Computed values

GaInFeMn (Pmmm) / HSE06 (remark: doubtful) / V/N 16.7 Å³/atom
TiNbO4 (I-4m2), -2% uniaxial strain along [001] / HSE06 / maximum local spin moment 0.576 μ_B
Al$_3$InP$_4$ (Pmm2) / r2SCAN / minimum optical phonon frequency ω$_{min}$ at the Γ point (imaginary modes negative) 85.13 cm⁻¹
A-type Y$_2$O$_3$, biaxially strained by +0.8% in the (0001) plane / DD-r2SCANH / calculated E$_g$^dir 7.107 eV [experimental value: unstrained Y2O3 (Ia-3): band gap 5.5 eV]